DFT results

When CaPtZn2 in P4/mmm, tetragonal is calculated with HSE06 (remark: doubtful), the average Fermi velocity is 8.330 10⁵ m/s.

We ran rMS-RPBEl on LiCu3 in Pmm2, orthorhombic (remark: doubtful) and found that its average Fermi velocity is 7.971 10⁵ m/s.

We ran PBEsol on SrYAg2 in P4/mmm and found that its average Fermi velocity is 4.459 10⁵ m/s, its VRH shear modulus G is 22.78 GPa, its Hill-averaged Young's modulus is 58.95 GPa, its elastic stiffness c11 is 72.11 GPa, its elastic stiffness c12 is 36.27 GPa and its elastic stiffness c13 is 33.04 GPa.

We ran LAK on TiPtNiZn in I-4m2, tetragonal (-2.25% axial strain along [100] at fixed cross-section) and found that its average Fermi velocity is 2.011 10⁵ m/s.

When ordered ZnIn0.5Ga0.5 in P4/mmm, tetragonal is calculated with HSE06 (remark: doubtful), the average Fermi velocity is 11.05 10⁵ m/s.

When NbGa in Cmcm, orthorhombic is calculated with r²SCAN, the average Fermi velocity is 4.554 10⁵ m/s.

We ran r2SCAN-L on dititanium carbide (Ti2C) in P-3m1, trigonal (remark: doubtful) and found that its average Fermi velocity is 2.475 10⁵ m/s.

We ran BLYP+U on Lu2PdAg in P4/mmm, tetragonal (in the Y2PdAg lattice) (remark: doubtful) and found that its average Fermi velocity is 5.068 10⁵ m/s.